Within r2SCAN+rVV10, Ga3AsP2 (space group Cc, no. 9) is found to have a volume of 20.8 Å³/atom.